Calculated properties

HSE06 gives TiYN (P4/nmm) a N(E) within ~0.2 eV of E_F of 0.419 states/eV per atom, a Voigt–Reuss–Hill shear modulus of 101.6 GPa, a Young's modulus (Voigt–Reuss–Hill average) of 247.3 GPa, a stiffness matrix element C11 of 244.6 GPa, a stiffness matrix element C12 of 88.16 GPa and a stiffness matrix element C13 of 89.15 GPa.

PBEsol predicts that La3CdO (Pm-3m) (+2% strain applied along the [110] axis) (remark: doubtful) has a N(E) within ~0.2 eV of E_F of 0.676 states/eV per atom.

WC gives WC-type RuB a N(E) within ~0.2 eV of E_F of 0.281 states/eV per atom and an avg. Fermi velocity v_F of 6.522 10⁵ m/s.

optB88-vdW gives Ga2Cu4Ti3 (P-62m) a N(E) within ~0.2 eV of E_F of 0.638 states/eV per atom.